Calculations on L10 PtZn with r²SCAN yield an interband ε2 (3 eV) of 10 and an interband ε2 (5 eV) of 6.3.
With r²SCAN, we obtain for As1 S1 Y1 [P4/nmm, No. 129] an interband ε2 (0.5 eV) of 1.2, an interband ε2 (0.75 eV) of 0.42, an interband ε2 (1 eV) of 2.9, an interband ε2 (1.25 eV) of 16, an interband ε2 (1.5 eV) of 8.1 and an interband ε2 (2 eV) of 3.7.
Calculations on Cu1 Ir1 La1 Zn1 [R3m, No. 160] with r²SCAN yield an interband ε2 (0.5 eV) of 66, an interband ε2 (0.75 eV) of 47, an interband ε2 (1 eV) of 27, an interband ε2 (1.25 eV) of 23, an interband ε2 (1.5 eV) of 25 and an interband ε2 (2 eV) of 21.
Calculations on Al3 Co1 Y2 [R-3m, No. 166] with r²SCAN yield an interband ε2 (3 eV) of 13 and an interband ε2 (5 eV) of 10.
With r²SCAN, we obtain for Sc3Hf4TaN8 [R-3m] an interband ε2 (3 eV) of 1.4 and an interband ε2 (5 eV) of 3.6.
Calculations on As4 Pd4 Sr3 [Immm, No. 71] with r²SCAN yield an interband ε2 (3 eV) of 6.7 and an interband ε2 (5 eV) of 6.2.
Calculations on Al3 Ru1 Zr2 [P6_3/mmc, No. 194] with r²SCAN yield an interband ε2 (0.5 eV) of 50, an interband ε2 (0.75 eV) of 38, an interband ε2 (1 eV) of 35, an interband ε2 (1.25 eV) of 30, an interband ε2 (1.5 eV) of 34 and an interband ε2 (2 eV) of 22.
Calculations on RhPtCu6 [P4/mmm] with r²SCAN yield an interband ε2 (3 eV) of 12 and an interband ε2 (5 eV) of 4.9.
Calculations on PdSb2 (palladium diantimonide) [Pnnm, No. 58] with r²SCAN yield an interband ε2 (0.5 eV) of 31, an interband ε2 (0.75 eV) of 27, an interband ε2 (1 eV) of 30, an interband ε2 (1.25 eV) of 26, an interband ε2 (1.5 eV) of 30 and an interband ε2 (2 eV) of 34.
Calculations on Cu1 La2 Pt4 Sn3 [P-4m2, No. 115] with r²SCAN yield an interband ε2 (0.5 eV) of 60, an interband ε2 (0.75 eV) of 46, an interband ε2 (1 eV) of 25, an interband ε2 (1.25 eV) of 21, an interband ε2 (1.5 eV) of 18 and an interband ε2 (2 eV) of 15.
With r²SCAN, we obtain for Sc4 Y5 [P6_3/mcm, No. 193] an interband ε2 (0.5 eV) of 61, an interband ε2 (0.75 eV) of 37, an interband ε2 (1 eV) of 26, an interband ε2 (1.25 eV) of 21, an interband ε2 (1.5 eV) of 21 and an interband ε2 (2 eV) of 21.
Calculations on LaRhCuP2 [I-4m2] with r²SCAN yield an interband ε2 (0.5 eV) of 5.6, an interband ε2 (0.75 eV) of 27, an interband ε2 (1 eV) of 38, an interband ε2 (1.25 eV) of 25, an interband ε2 (1.5 eV) of 26 and an interband ε2 (2 eV) of 16.